Compound  Case  Functional  Remark  Reactive adsorption energy from the gas (negative if exothermic) [eV]
SiMe3(OMe) adsorbed on bare α-Al2O3(0001)  coverage 0.73 per nm², reacted: split into SiC3H9O (on Al and O) and CH3 (on Al), 1 Si-C bond opened  RPBE-D3//r²SCAN+rVV10  not checked against measurements; other products may be lower  -1.89
HCOOH adsorbed on Cl-terminated Si(100)-(2×1) with one Cl per dimer atom  coverage 0.85 per nm², reacted: 1 of its O on 1 Si, its C on 1 Si, inserted into a surface bond, and in the surface 1 Si-Si bond opened  r²SCAN+rVV10  not checked against measurements; other products may be lower  -0.33